- Ta4IrCo (P4/mcc), neutral V_Co center, supercell size: 24 atoms, reference: pure elements: PBEsol E_f 2.99 eV
- CaPd2O4 (I41/a), neutral Ca-on-Pd antisite, 28-atom cell, from the pure elements: MS2 (remark: doubtful: it includes the strain energy of another functional's geometry) E_f -2.60 eV
- InAlAsSb (P3m1), neutral Al_As center, supercell size: 36 atoms, reference: pure elements: LDA (remark: doubtful: it includes the strain energy of another functional's geometry) E_f 2.39 eV
- Sc3Ga3Al2N8 (P-4), neutral Li_i center, supercell size: 32 atoms, reference: pure elements: SCAN (remark: doubtful: it includes the strain energy of another functional's geometry) E_f 1.46 eV
- InGa3Te3S (P3m1), neutral Te interstitial, 32-atom cell, from the pure elements: LDA (remark: doubtful: it includes the strain energy of another functional's geometry) E_f 1.53 eV
- Ti7Al6 (R-3m), neutral V_Ti center (14-fold site), 52-site supercell, μ_Ti at the Ti-rich limit: LDA (remark: doubtful: it includes the strain energy of another functional's geometry) E_f 2.47 eV
- HfTa4Nb2C7 (P-1), neutral V_Nb center, supercell size: 28 atoms, reference: pure elements: PET-OMAD-S (machine-learned potential) E_f 4.85 eV
- LaPtSbO6 (P312), neutral Sb interstitial, 54-atom cell, from the pure elements: vdW-DF (remark: doubtful: it includes the strain energy of another functional's geometry) E_f 4.36 eV
- Ni9ZnSi2 (P4/mmm), neutral Zn_Si center, supercell size: 48 atoms, reference: pure elements: r²SCAN+rVV10 (remark: doubtful: it includes the strain energy of another functional's geometry) E_f 1.35 eV
- Ga3Al5N7As (Cm), neutral V_N center (site 6 of 7), supercell size: 32 atoms, reference: pure elements: HSE06 (remark: doubtful: it includes the strain energy of another functional's geometry) E_f 4.68 eV
- LaPdBi2 (C2/m), neutral V_Pd center, supercell size: 32 atoms, reference: pure elements: PBEsol E_f 0.82 eV
- In3Ga3As4Sb2 (Pm), neutral V_As center (site 3 of 4), supercell size: 24 atoms, reference: pure elements: r2SCAN E_f 2.38 eV
- HfNbIn (I4mm), neutral Nb-on-In antisite, 27-atom cell, from the pure elements: HSE06 (remark: doubtful: it includes the strain energy of another functional's geometry) E_f -0.07 eV
- RbYIn2I6 (R3), neutral Y_i center, supercell size: 30 atoms, reference: pure elements: PET-OMat-S (machine-learned potential) E_f 0.29 eV
- Tl6SI4 (P4/mnc), neutral V_I center, supercell size: 44 atoms, reference: pure elements: HSE06 (remark: doubtful: it includes the strain energy of another functional's geometry) E_f 2.78 eV
- SnZnSeTe (Cm), neutral V_Te center, supercell size: 36 atoms, reference: pure elements: PET-OMat-S (machine-learned potential) (remark: doubtful: it includes the strain energy of another functional's geometry) E_f 0.86 eV
- Sr5MgZn2 (Fmmm), neutral V_Mg center, supercell size: 32 atoms, reference: pure elements: r²SCAN+SOC (remark: doubtful: it includes the strain energy of another functional's geometry) E_f 0.47 eV
- Ba2CuWO6 (I4/mmm), neutral V_O center (5-fold site), supercell size: 30 atoms, reference: pure elements: PBEsol (remark: doubtful) E_f 3.05 eV
- Sc3Ru2Ir (P4/mmm), neutral Ru_Sc center (next to 4 Ir and 4 Ru), supercell size: 24 atoms, reference: pure elements: PBEsol (remark: doubtful) E_f 2.21 eV
- Ti2Sn2SSe7 (P3m1), neutral V_Sn center (site 1 of 2), supercell size: 36 atoms, reference: pure elements: r²SCAN+D3(BJ)+SOC (remark: doubtful: it includes the strain energy of another functional's geometry) E_f 4.62 eV
- CsLa2CuSe4 (Cmcm), neutral V_La center, supercell size: 32 atoms, reference: pure elements: HSE06 (remark: doubtful: it includes the strain energy of another functional's geometry) E_f 8.44 eV
- MgHg3Se2Te2 (Cmm2), neutral Te-on-Se antisite, 32-atom cell, from the pure elements: LDA E_f 0.36 eV
- Mg5In4Ga (P4/mmm), neutral V_Mg center (site 3 of 3), supercell size: 40 atoms, reference: pure elements: SOGGA (remark: doubtful: it includes the strain energy of another functional's geometry) E_f 0.86 eV
- Sc4IrZn3 (P4/mmm), neutral Ir vacancy, 32-atom cell, from the pure elements: MACE-MPA-0 (machine-learned potential) E_f 2.85 eV